r²SCAN with hybrid band edges gives an amorphous Si2Ta2O9/GaN stack (remark: a learned potential made the glass) a valence band discontinuity ΔEv (positive if higher in GaN) of 1.735 eV.
r²SCAN+rVV10 predicts that Ti2AlN(0001)/GdAlO3(110) (remark: this method failed a lab check: work of separation) has a work per unit area to separate the interface into two free surfaces of 2.37 J/m^2.
r²SCAN+rVV10 predicts that W2C(010)/YB12(111) has a work per unit area to separate the interface into two free surfaces of 5.10 J/m^2, a shortest interfacial contact distance of 1.73 angstrom and a ΔΦ (W2C relative to YB12) of -0.41 eV.
r²SCAN+rVV10 with HSE06 band edges predicts that the monolayer arsenene/Mo(100) interface (remark: the sheet didn't stay whole; this method failed a lab check: a barrier's change between two contacts, against spectra) has an n-SBH of 0.965 eV and a p-SBH of 1.14 eV.
r²SCAN with HSE06 band edges gives a film of IrRe on amorphous HfO2 (remark: a learned potential made the glass; doubtful) a p-SBH of 3.327 eV.
r²SCAN+rVV10 predicts that Ta(110)/CoSi2(111) has a work per unit area to separate the interface into two free surfaces of 4.38 J/m^2, a shortest interfacial contact distance of 2.44 angstrom and a ΔΦ (Ta relative to CoSi2) of -0.25 eV.
r²SCAN+rVV10 gives ZrTe(10-10)/Ag3Sn(001) a work per unit area to separate the interface into two free surfaces of 0.57 J/m^2, a shortest interfacial contact distance of 2.82 angstrom and a ΔΦ (ZrTe relative to Ag3Sn) of 0.21 eV.
r²SCAN+rVV10 with HSE06 band edges gives a ZnSe(111)A/SrIn2P2(0001) heterostructure a valence band discontinuity ΔEv (positive if higher in ZnSe) of -1.25 eV and a conduction band discontinuity ΔEc (positive if higher in ZnSe) of 0.09 eV.